First-principles data

HSE06@PBE gives the (0001) surface of beta-Si3N4 in P63/m (7.3 Å film) an E_vac − E_CBM of 3.4 eV. In experiments on Si3N4 (amorphous), the electron affinity is 2.1 eV. WC gives the (11-20) trigonal Cd₂AsCl surface in P3m1 (8.9 Å thick) (remark: doubtful: it includes the strain energy of another functional's geometry) a surface energy per unit area of 0.1 J/m².